First-principles data

Task: estimate the r2SCAN meta-GGA result for a Si dangling bond (backed by two N and one O) with added OH near the interface of Si2N2O on Si(001) (in the amorphous Si2N2O, 3.5 Å away from interface 1) (remark: one site in one model; this method missed its lab check).
Answer: O–H interatomic distance, q = 0 0.971 Å, oxygen–hydrogen harmonic stretching wavenumber, charge state 0 3522 cm^-1, anharmonic O-H stretch wavenumber, charge state 0 3251 cm^-1, harmonic O–deuterium stretch wavenumber, q = 0 2564 cm^-1 and anharmonic O-deuterium stretching vibrational frequency in the 0 charge state 2421 cm^-1

Q: What does r2SCAN meta-GGA give for Al on Ga's site with added H near the interface of amorphous HfO2 on amorphous InGaZnO4 (1.0 Å into the amorphous InGaZnO4 from interface 1) (remark: one site in one model; this method missed its lab check)?
A: The O–H interatomic distance, q = +1 is 0.992 Å, the oxygen–hydrogen harmonic stretching wavenumber, charge state +1 is 3210 cm^-1, the anharmonic O-H stretch wavenumber, charge state +1 is 2857 cm^-1, the harmonic O–deuterium stretch wavenumber, q = +1 is 2337 cm^-1 and the anharmonic O-deuterium stretching vibrational frequency in the +1 charge state is 2154 cm^-1.

Task: estimate the r2SCAN meta-GGA result for defect complex of Hf_Zn and H near the interface of amorphous HfO2 on amorphous InGaZn4O7 (in the amorphous InGaZn4O7, 2.1 Å away from interface 1) (remark: one site in one model; this method missed its lab check).
Answer: O–H interatomic distance, q = +3 1.000 Å, oxygen–hydrogen harmonic stretching wavenumber, charge state +3 3004 cm^-1, anharmonic O-H stretch wavenumber, charge state +3 2571 cm^-1, harmonic O–deuterium stretch wavenumber, q = +3 2187 cm^-1 and anharmonic O-deuterium stretching vibrational frequency in the +3 charge state 1965 cm^-1

Task: estimate the r2SCAN meta-GGA result for a C dangling bond (backed by three Si) with added OH near the interface of SiO2 on the polar faces of 4H-SiC (1.0 Å deep in 4H-SiC, interface 2, C-face (000-1) 4H-SiC/SiO2) (remark: one site in one model; this method missed its lab check).
Answer: O–H interatomic distance, q = 0 0.969 Å, oxygen–hydrogen harmonic stretching wavenumber, charge state 0 3593 cm^-1, anharmonic O-H stretch wavenumber, charge state 0 3354 cm^-1, harmonic O–deuterium stretch wavenumber, q = 0 2616 cm^-1 and anharmonic O-deuterium stretching vibrational frequency in the 0 charge state 2489 cm^-1

Task: estimate the r2SCAN meta-GGA result for a V_O–2H complex near the a-SiO2/a-InGaZnO4 interface in model 2 (in the amorphous SiO2, 5.7 Å away from interface 1) (remark: one site in one model; the passivant doesn't stay bonded at the defect; its depth differs with its charge; this method missed its lab check).
Answer: O–H interatomic distance, q = +4 0.994 Å, oxygen–hydrogen harmonic stretching wavenumber, charge state +4 3176 cm^-1, anharmonic O-H stretch wavenumber, charge state +4 2847 cm^-1, harmonic O–deuterium stretch wavenumber, q = +4 2312 cm^-1 and anharmonic O-deuterium stretching vibrational frequency in the +4 charge state 2140 cm^-1